DFT-r2SCAN predicts that AlTi (space group P-6m2) ((11-20)-plane biaxial strain: +1.6%) (remark: without LO-TO splitting) has a highest zone-center phonon of 334 cm-1.